Computed values

Compound & Space group & System & Method & Remark & Resistivity of a 5 nm wide square wire at 295 K [micro-ohm cm] & Resistivity of a 10 nm wide square wire at 295 K [micro-ohm cm] & Resistivity of a 20 nm wide square wire at 295 K [micro-ohm cm] & Resistivity of a 50 nm wide square wire at 295 K [micro-ohm cm] \\
\hline
LiPtGa2 & Fm-3m & averaged over orientations, single crystal with fully diffuse surfaces & RPBE + a Boltzmann size-effect model & not checked against measurements; its bulk resistivity comes from a calculation that missed its lab check & 33.1 & 21.9 & 16.2 & 13.0 \\